Simulation summary

RPBE//r2SCAN+rVV10 predicts that the removal of one surface atom as H2O(g) on hydroxylated tetragonal SrTiO3(001) (SrO termination, reconstructed) with Sr-Sr bridging OH and lattice OH, after adsorbing 3.3 HF per nm² (1.21 nm² supercell) (remark: not checked against measurements; an upper bound) has a removal energy (at the easiest site found, with any ligands taken from the surface) of 0.57 eV.
PBEsol predicts that (Ba, Nb) co-doped monoclinic ZrO2 (P21/c) with 3.12% Ba and 6.25% Nb on the cation sites (relaxed lattice parameters and positions (zero stress), one Zr29Nb2BaO64 SQS, no configurational averaging) (remark: not checked against measurements) has an energy relative to the polar Pca21 phase of -43.6 meV per formula unit.